DFT results

crystal	space group	functional	remark	formation energy from the elements [eV/atom]
LaSc2Ga2	I4/mmm	DFT-PBEsol	-	-0.51
Sc4PdIn3	P4/mmm	SevenNet-l3i5 (machine-learned potential)	-	-0.57
Ti6CuAl2	P-62m	DFT (LDA)	doubtful: it includes the strain energy of another functional's geometry	-0.18
Mo5Ag	C2/m	DFT-r2SCAN	-	0.31
CaMgHg2Zn3S7	Cm	optB88-vdW	doubtful: it includes the strain energy of another functional's geometry	-1.07
Cu4Ge2SeSTe4	Cm	optPBE-vdW	doubtful: it includes the strain energy of another functional's geometry	-0.13
BaSn2O3	C2/c	DFT-HSE06	-	-1.81
Rb2InBr5	P4/mmm	DFT-PBEsol	-	-1.44
NbAu4Ag	P4/mmm	MACE-MPA-0 (machine-learned potential)	-	-0.09
ordered Cs0.5Rb0.5CdSb0.25As0.75	I4mm	DFT-PBEsol	-	-0.40
LiZrRhSn	F-43m	PET-OMAD-S (machine-learned potential)	-	-0.77
Mn4Rh4Co3IrSi4	P-43m	r2SCAN+rVV10	doubtful: it includes the strain energy of another functional's geometry	-0.64